Computed values

According to hybrid DFT (HSE06), $\mathrm{Cl_{i}}$–$\mathrm{C_{Si}}$ in diamond cubic Si (space group Fd$\bar{3}$m) (net spin 0 μB at charge +1 and 1 μB at charge 0) (remark: from an extrapolated curve; such values missed their lab check) has a ΔE$_{rel}$ at q = 0, initial geometry q = +1 of 0.13 eV and an electron–phonon coupling strength (Huang–Rhys factor) in charge state 0, from the geometry of charge state +1 of 5.7.
According to DFT (r2SCAN), $\mathrm{V_{N}}$–$\mathrm{B_{Al}}$ in w-AlN (net spin 0 μB at charge +1 and 1 μB at charge 0) (remark: such values missed their lab check) has a ΔE$_{rel}$ at q = +1, initial geometry q = 0 of 0.99 eV, an electron–phonon coupling strength (Huang–Rhys factor) in charge state +1, from the geometry of charge state 0 of 12, an effective phonon energy ħΩ in charge state +1, along the +1/0 configuration coordinate of 78 meV, a ΔE$_{rel}$ at q = 0, initial geometry q = +1 of 0.77 eV, an electron–phonon coupling strength (Huang–Rhys factor) in charge state 0, from the geometry of charge state +1 of 9.9 and an effective phonon energy ħΩ in charge state 0, along the +1/0 configuration coordinate of 71 meV.
At the hybrid DFT (HSE06) level, a $\mathrm{W_{Hf}}$ center in o-HfO$_{2}$ (space group Pca2$_{1}$) (net spin 0 μB at charge -4 and 1 μB at charge -5) (remark: one charge is never the lowest (negative U); an unsure charge correction; such values missed their lab check) shows a ΔE$_{rel}$ at q = -4, initial geometry q = -5 of 0.99 eV, an electron–phonon coupling strength (Huang–Rhys factor) in charge state -4, from the geometry of charge state -5 of 32, an effective phonon energy ħΩ in charge state -4, along the -4/-5 configuration coordinate of 25 meV, a ΔE$_{rel}$ at q = -5, initial geometry q = -4 of 0.87 eV, an electron–phonon coupling strength (Huang–Rhys factor) in charge state -5, from the geometry of charge state -4 of 27 and an effective phonon energy ħΩ in charge state -5, along the -4/-5 configuration coordinate of 25 meV.
According to DFT (r2SCAN), interstitial C next to interstitial O in 4H-SiC (space group P63mc) (net spin 1 μB at charge +1 and 0 μB at charge 0) (remark: such values missed their lab check) has a ΔE$_{rel}$ at q = +1, initial geometry q = 0 of 0.85 eV, an electron–phonon coupling strength (Huang–Rhys factor) in charge state +1, from the geometry of charge state 0 of 20, an effective phonon energy ħΩ in charge state +1, along the +1/0 configuration coordinate of 39 meV, a ΔE$_{rel}$ at q = 0, initial geometry q = +1 of 0.59 eV, an electron–phonon coupling strength (Huang–Rhys factor) in charge state 0, from the geometry of charge state +1 of 10 and an effective phonon energy ħΩ in charge state 0, along the +1/0 configuration coordinate of 52 meV.